First-principles data

With r2SCAN, we obtain for an O atom (neighbours Ga at 1.85 Å (which has 4 O), Zn at 1.92 Å (4 O), In at 2.14 Å (5 O), Zn at 2.42 Å (3 O); 2.54 Å from the defect) at an O vacancy (charge 0; the missing O was bonded to 1 Ga and 2 Zn; nearest metals Zn at 1.7 Å, Ga at 1.9 Å, Zn at 2.5 Å, Zn at 3.3 Å and Ga at 3.8 Å) in amorphous InGaZnO4 of low density (5.53 g/cm³) (remark: not checked against measurements; a learned potential made the glass; it may ionize in a larger cell; with the core hole its sign may differ) an O 1s binding energy shift in the initial-state approximation, relative to the O mean in the pristine film of 0.41 eV and an initial-state oxygen 1s core-electron binding energy minus that of the same atom without the defect of 0.53 eV.